Computed values

With MACE-MPA-0 (machine-learned potential), we obtain for In2Al5P5As2 in R3m a bulk modulus B of 83 GPa.

With r²SCAN, we obtain for In7Te10 in R32 (at 1.5 GPa) a hole conductivity effective mass (directional harmonic mean) of 2.072 m₀.